Compound	Symmetry	System	Functional	Remark	Result	experimental value
In2WO7	I4/m	-	r2SCAN+rVV10	-	density ρ 6.31 g/cm3; E<sub>compound</sub> − E<sub>competing</sub> phases 131 meV atom⁻¹; cohesive energy 5.14 eV atom⁻¹	-
La<sub>4</sub>Co<sub>5</sub>Ru	P-1	-	DFT (r2SCAN)	-	density ρ 7.75 g/cm3; E<sub>compound</sub> − E<sub>competing</sub> phases 59 meV atom⁻¹; cohesive energy 4.63 eV atom⁻¹; total density of states (TDOS) at E<sub>F</sub> 0.60 per eV per atom	-
BaZrSe<sub>3</sub>	Pnma	-	r2SCAN+rVV10	-	atomic volume 27.3 Å3/atom	-
SrLa5Ni2N6	P4/mmm	(001) surface	DFT (r2SCAN)	-	surface energy per unit area 0.70 J/m^2	-
NbS<sub>3</sub>-HP	-	-	r2SCAN+rVV10	-	density ρ 4.16 g/cm3; cohesive energy 4.97 eV atom⁻¹; total density of states (TDOS) at E<sub>F</sub> 0.114 per eV per atom	NbS3 (distorted ZrSe3 type, P-1): density 4.143 g/cm³
Gd<sub>2</sub>Mg<sub>2</sub>O<sub>5</sub>	Pnnm	-	DFT (r2SCAN)	-	formation energy from the elements -3.27 eV atom⁻¹	-
Zn2SnO4	C2/m	-	r2SCAN+rVV10	-	density ρ 6.15 g/cm3; cohesive energy 4.36 eV atom⁻¹	Zn2SnO4 (spinel, Fd-3m): density 6.393 g/cm³ (X-ray density)
Lu<sub>3</sub>Be<sub>2</sub>Si<sub>3</sub>	Cmcm	-	DFT-PBEsol	-	atomic volume 16.8 Å3/atom	-
(111) Mn<sub>2</sub>BeSi<sub>3</sub> surface	P4mm	no spin	DFT (r2SCAN)	may be polar	surface energy per unit area 2.54 J/m^2	-
(10-10) Zr<sub>3</sub>Ti<sub>3</sub>MnSb<sub>2</sub> surface	P-62m	-	DFT (r2SCAN)	-	surface energy per unit area 1.50 J/m^2	-
Fe<sub>2</sub>AlSb	R-3m	-	r2SCAN+rVV10	-	atomic volume 16.9 Å3/atom	-
Ni<sub>3</sub>Pd<sub>5</sub>Te	Amm2	u: 7.0, double counting: fixed, bands: r2scan, kelvin: 600	r2SCAN+DMFT at 600 K with U = 7 eV and a fixed double counting	-	magnetic-ion contribution to the states at the poorer edge of the DMFT gap (0 if there is no gap or a wide band sets it) 0.00 %	-
Co5AlSi2	Pbam	(001) surface	DFT (r2SCAN)	-	surface energy per unit area 2.21 J/m^2	-
Al<sub>3</sub>RuO<sub>6</sub>	P2/c	-	DFT (r2SCAN)	-	atomic volume 9.0 Å3/atom	-
Zr3CoZn	P4mm	-	DFT (r2SCAN)	the magnetic order is undecided	magnetic moment per atom 0.09 μB per atom	-
CoGaGeO<sub>5</sub>	P-1	-	r2SCAN+U	-	formation energy from the elements -1.75 eV atom⁻¹	-
Sr2Zn2TiN4	Aea2	-	DFT (r2SCAN)	-	atomic volume 14.2 Å3/atom	-
Sr<sub>4</sub>HfTiO<sub>8</sub>	C2/m	-	DFT (r2SCAN)	-	density ρ 5.81 g/cm3; cohesive energy 6.31 eV atom⁻¹	-
Ba3Pb2Sn2Ge2	P-1	-	r2SCAN+rVV10	-	compression modulus 41 GPa	-
BiInO<sub>3</sub>	C2/c	-	hybrid DFT (HSE06)	-	calculated energy gap 4.18 eV	-
K<sub>3</sub>Na(SeS)(CO<sub>3</sub>)	P31m	-	DFT (r2SCAN)	-	density ρ 2.35 g/cm3; E<sub>compound</sub> − E<sub>competing</sub> phases 32 meV atom⁻¹; cohesive energy 4.08 eV atom⁻¹	-
CuGaGeP<sub>3</sub>	C2	-	r2SCAN+rVV10	-	formation energy from the elements -0.24 eV atom⁻¹	-
Ba3Ir2O9	R-3c	-	a test of r2SCAN's magnetic order (no splitting calculated)	not an altermagnet	HSE06 mean altermagnetic band splitting 0.000 eV	-
La<sub>3</sub>InO<sub>6</sub>	R-3	-	DFT (r2SCAN)	-	magnetic moment per atom 0.00 μB per atom	-